Computed values

DFT (r2SCAN) predicts that a (011̄8)-oriented surface of W₂Se₃S (space group R3m, #160) (remark: may be polar) has a surface energy of 0.69 J/m2.